Calculated properties

1. clean amorphous HfO₂, reaction [C4H9S]* + Ru(tmm)(CO)3 → [C4H9S]Ru(tmm)(CO)2* + CO (Ru(tmm)(CO)3 = tricarbonyl(trimethylenemethane)ruthenium) at a full inhibitor layer of butanethiol (bound by BuSH → C4H9S* + H*; 0.8 per nm²), 1.19 nm² periodic slab, gas held at 10 Pa: transition-state theory on ωB97M-V//r2SCAN+rVV10 (remark: not checked against measurements; an unconfirmed saddle; one patch of a glass that a learned potential made; with estimated vibrations) common logarithm of the net per-site reaction rate in s⁻¹ at 150 °C, competition from other reactions ignored -7.5, common logarithm of the net per-site reaction rate in s⁻¹ at 250 °C, competition from other reactions ignored -5.3, common logarithm of the net per-site reaction rate in s⁻¹ at 350 °C, competition from other reactions ignored -4.5
2. α-cristobalite SiO₂(101) surface with 4.9 Si-H groups per nm², Mo(CO)6 adsorbed, 1.63 nm² of surface per supercell: r2SCAN+rVV10 (remark: not checked against measurements) energy change on adsorption of the intact molecule (negative if bound) -0.41 eV
3. amorphous TiO2 with 4.1 OH per nm², carrying the product of O-H* + MoOCl4 → O-MoOCl3* + HCl, H2 adsorbed, 1.46 nm² cell: r2SCAN+rVV10 (remark: not checked against measurements; one patch of a glass that a learned potential made) energy change on adsorption of the intact molecule (negative if bound) -0.07 eV
4. bare W(110), tricarbonyl(cycloheptatriene)molybdenum adsorbed on a full inhibitor layer of butanal (bound by butanal → C4H7O* + ½ H2; 4.0 per nm²), less one molecule per cell,, 1.48 nm² cell: rev-vdW-DF2//r2SCAN+rVV10 (remark: not checked against measurements; the adsorbed molecule has taken so much charge that it has all but reacted; the inhibitors move aside, over an unknown barrier) energy change on adsorption of the intact molecule (negative if bound) -2.54 eV